Computed values

α-quartz SiO₂(101̄0) with 7.6 vicinal silanols per 100 Å², etch step (*O)SiF3 + HCl(g) → *OH + SiClF3(g) (HCl breaking the last Si-O back bond; once the site has reacted with 2 HF), supercell cross-section 1.31 nm² / r2SCAN+rVV10 (remark: not checked against measurements) / binding energy of the reactant to the surface (negative if bound) -0.44 eV / ΔE (separated reactants → separated products) 0.33 eV / ΔE (separated reactants → adsorbed products) 0.01 eV / energy required to desorb the volatile reaction product 0.32 eV
oxygen interstitial near the heterointerface of an amorphous Al₂O₃ film on amorphous InGa₃Zn₂O₈, depth 0.8 Å in amorphous InGa₃Zn₂O₈ measured from interface 1, bonds to 1 O and 1 Zn in the +1 charge state and to 1 Al, 1 Ga and 1 Zn in the -2 state / HSE06 hybrid DFT (remark: one site in one model; the defect moves or rebonds away from this site; its depth differs with its charge; this method missed its lab check) / A_iso(17O) of the atom with the highest spin population, q = -1 -53.0 MHz
amorphous Ga-Zn oxide (Ga:Zn = 1:5), H on metal at interstitial H (charge -1) / HSE06 on r2SCAN geometries (remark: such values missed their lab check, which had only other elements; a learned potential made the glass; some sites include a lasting rearrangement of the glass; most sites probably have a lower form) / unsigned quadrupolar coupling C_Q of the ²H nucleus, average of 27 sites 0.065 MHz / smallest absolute ²H quadrupole coupling constant C_Q among 27 sites 0.038 MHz / ²H C_Q magnitude (max. of 27 sites) 0.097 MHz / variability (1 SD) in the magnitude of the ²H QCC (C_Q) across 27 sites 0.017 MHz / magnitude of the ²H quadrupole coupling constant C_Q (e²qQ/h), mean of 18 sites bonded to 2 Zn 0.065 MHz / magnitude of the ²H quadrupole coupling constant C_Q (e²qQ/h), mean of 4 sites bonded to 3 Zn 0.057 MHz
initially clean rutile SnO₂(110) with 0.8 O atoms per nm² each replaced by 2 F atoms, reaction O(surface) + 2 HF(g) → 2 F(surface) + H2O(g), 1.29 nm^2 surface supercell / r2SCAN+rVV10 (remark: not checked against measurements; sensitive to the slab's thickness) / average reaction energy from zero to this coverage -2.18 eV